Crystal & Symmetry & Case & Method & Remark & Principal ⁵¹V hyperfine value (smallest in size) [MHz] & Principal ⁵¹V hyperfine value (middle in size) [MHz] & Principal ⁵¹V hyperfine value (largest in size) [MHz] & Core-polarization part of the isotropic ⁵¹V hyperfine coupling [MHz] \\
\hline
4H-silicon carbide & P6₃mc & vanadium dopant on a silicon site next to a hydrogen interstitial, 4H polytype, charge -1, spin 1/2, on the hexagonal site of Si, about Cs symmetry, nucleus: V with 1 H at 1.66 Å and 4 C at 1.97 to 2.07 Å, part of the defect and with the most spin & DFT-HSE06 & transition-metal guests' couplings missed their lab check; a mean over unlike nuclei or directions; the orbital term is left out, and may be large & 16.0 & 25.0 & -255 & -250 \\